Within HSE06, CuGaSi2As4 (I-4, No. 82) is found to have a calculated least direct gap of 1.29 eV, a calculated band gap with spin-orbit coupling of 1.04 eV, a density of 4.80 g/cm³ and an energy above competing phases of -16 meV/atom.
Within r2SCAN+rVV10, Si4BC4P (R3m) is found to have a volume of 10.7 Å³ per atom.
Within r2SCAN+U, Sr6Mn5O16 (Cmce, No. 64) is found to have a volume of 12.6 Å³ per atom.
Within r2SCAN+rVV10, Y4CoAl3W4O24 (P1, No. 1) is found to have a formation energy of -3.02 eV per atom.